r2SCAN+rVV10 with HSE06 band edges predicts that PbS (110) on an InAs (110) substrate, fit 3 has a valence band offset ΔE$_{v}$ (positive if lower in the substrate) of -0.0542 eV and a conduction band offset ΔE$_{c}$ (positive if lower in the substrate) of 0.0984 eV.